First-principles data

1. Cd4Te3S (space group Cm): r2SCAN meta-GGA hole mass (harmonic mean over directions) 0.253 m_e
2. Ag3 Cu1 I4 (space group R-3m): DFT-LDA volume 25.2 Å³/atom
3. Heusler TiAlRu2 (space group Fm-3m): DFT-LDA density of states within about 0.2 eV of the Fermi level 0.862 states/eV per atom, mean Fermi velocity 3.460 10⁵ m/s
4. Ti3C2 (space group P63/mmc), at 8 GPa: r2SCAN meta-GGA (remark: doubtful) density of states within about 0.2 eV of the Fermi level 0.267 states/eV per atom